Calculated properties

r²SCAN+rVV10 gives the band of the bend of SiH bonded to three Si (mixed with the symmetric Si-C stretch of CH3 bonded to Si; 9 modes per cell) at the reacting site after the step Si-H* + SiMe3(NMe2) → Si-SiMe3* + HNMe2 on Si(111):H with one H on every atop site (supercell cross-section 1.2 nm²) (remark: the product may have lower forms) an intensity-weighted mean harmonic frequency of 636 cm-1 and a ν̃_harm with H replaced by ²H of 478 cm-1.